Pb3Hg3SeTe5 (Cm) by MN12-SX => calculated band gap 1.10 eV
Nb4InTe4Se4 (F-43m), (001) surface, 5.5 Å film by DFT (r2SCAN) => calculated band gap 0.00 eV
MnFeSnF6 (C2) by DFT (r2SCAN) => calculated band gap 1.39 eV
MoNi5 (Cmmm) by DFT (PBEsol) => calculated band gap 0.00 eV